Calculated properties

Calculations on LaAu2InGa [P4/nmm, tetragonal] with r2SCAN yield an absolute value of eQV_zz/h at the indium nucleus of 2.86 MHz and a highest NQR transition frequency for In of 0.476 MHz.
With r2SCAN, we obtain for BaAuGe [P2_13, cubic] an absolute value of eQV_zz/h at the gold nucleus of 507 MHz, a highest NQR transition frequency for Au of 254 MHz, a principal EFG component V_zz at the Ge site of -1.60 ×10²¹ V/m², an absolute value of eQV_zz/h at the germanium nucleus of 7.56 MHz and a highest NQR transition frequency for Ge of 1.26 MHz.